Within MACE-MPA-0 (machine-learned potential), Ba2Sr2IrRhO8 (Amm2) (remark: doubtful: the cell and its end members may not have kept one structure) is found to have an energy of mixing from BaSrIrO4 and BaSrRhO4 in the I4mm structure of -11.04 meV/atom.
The point defect Va_Zr× (site 1 of 2) in TiZrN2 (Cmmm) (relative to the pure elements, supercell of 32 atoms) was studied in PET-MAD-S 1.6 (machine-learned potential), where its formation energy equals 2.81 eV.
The (110) facet of HgNa2O2 (I4/mmm) (slab thickness = 4.9 Å) was studied in PBE0@PBE, where its computed smallest direct gap equals 4.378 eV.
Experimentally, MgO (rocksalt, Fm-3m) has an electron affinity of 0.85 eV (300 K). The (11-20) surface of h-MgO (P63/mmc) (7.0 Å film) was studied in GGA-PBE, where its electron affinity equals 2.25 eV.
Mo substituting for Nb in TaNbAsP (Pc) (1 in 8) was studied in PET-OMat-S+D3(BJ) (machine-learned potential), where its substitution energy equals 0.96 eV.
PdTeSe (P3m1) was studied in GGA-PBE, where its lattice constant a equals 3.956 Å, its lattice constant c equals 5.017 Å, its density equals 7.641 g/cm³, its mean distance to the nearest neighbour equals 2.634 Å and its shortest distance between two atoms equals 2.609 Å.
The point defect Cr_La in LaKO2 (R-3m) (1 out of 7) was studied in BLYP, where its net spin moment of the cell equals 3 μB and its largest spin moment on one atom equals 2.845 μB.
Within GGA-PBEsol, the (001) facet of NbTa2C3 (I4/mmm) (slab thickness = 13.4 Å) is found to have a mean distance to the nearest neighbour of 2.168 Å, a distance between the film's outermost nuclei of 11.27 Å and a shortest distance between two atoms of 2.064 Å.